{"compound": "Y₂TaCo₂", "space_group": "Immm", "system": "-3% biaxial strain in the (001) plane", "method": "SevenNet-0 (machine-learned potential)", "volume per atom [Å3/atom]": 18.8}